First-principles data

| Formula | Space group | System | Functional | Result | expt. |
|---|---|---|---|---|---|
| mercury titanium nitride (Hg2Ti4N3) | P-3m1, #164 | - | r²SCAN | density 9.16 g/cm³; energy above competing phases 44 meV/atom; cohesive energy 5.12 eV/atom; states at Fermi level 0.53 per eV per atom | - |
| LiMo2Ga3 | P4132 | (110) surface, slab: large | r²SCAN | adsorption energy of C by r2SCAN 1.76 eV; adsorption energy of O by r2SCAN -1.21 eV; adsorption energy of C less that of O by r2SCAN 2.96 eV | - |
| CsInSe2 | C2/c | - | r²SCAN+rVV10 | density 4.78 g/cm³; energy above competing phases -73 meV/atom; cohesive energy 3.36 eV/atom | - |
| indium aluminum oxide (InAlO3) | R3c, #161 | - | HSE06 with spin-orbit coupling where it matters, at 300 K | density-of-states mass of the electrons in HSE06 0.32 mₑ | - |
| NiAs-type nickel(II) telluride(11-20) surface | - | slab: large | learned potential, on a structure that it relaxed and DFT didn't | adsorption energy of H by a learned potential, on a structure that it relaxed and DFT didn't 0.01 eV; adsorption energy of O by a learned potential, on a structure that it relaxed and DFT didn't 1.83 eV; adsorption energy of H less that of O by a learned potential, on a structure that it relaxed and DFT didn't -1.82 eV | - |
| ThPaSe4 | P2/m | (001) surface | r²SCAN+D4 | work function 4.40 eV | - |
| In2Pt2NiZr3Sb | Imm2, #44 | neutral indium vacancy | r²SCAN | change of the net moment by a vacancy 0.00 μB | - |
| platinum boride (Pt2B) | Pnnm, #58 | (120) facet | r²SCAN | work function 5.42 eV | - |
| NbC | P63/mmc | - | r²SCAN | shear modulus 204 GPa; Young's modulus 502 GPa | NbC (Fm-3m): shear modulus = 167 GPa (average shear modulus), Young's modulus = 580 GPa |
| Ho2Ni2Cu | Immm | (112) surface, no spin | r²SCAN | work function 3.39 eV | - |
| YHfRe3Os intermetallic | P63mc, #186 | (11-22) facet | r²SCAN | surface energy 2.71 J/m² | - |
| calcium strontium orthosilicate | Pnma, #62 | - | HSE06 | net magnetic moment 0.00 μB per atom | - |
| BiSbS3 | Pnma, #62 | neutral sulfur vacancy, S-rich chemical potentials | r²SCAN+rVV10 | formation energy 1.78 eV | - |
| cesium lead zinc oxide (Cs2PbZnO4) | Pc, #7 | - | r²SCAN | formation energy -1.37 eV per atom | - |
| lanthanum neodymium gallium oxide (LaNdGa2O6) | P21/m, #11 | - | r²SCAN | volume 11.7 Å³ per atom | - |
| strontium magnesium bromide (SrMg2Br6) | P-31m, #162 | - | r²SCAN | density 3.75 g/cm³; energy above competing phases 27 meV/atom; cohesive energy 3.39 eV/atom | - |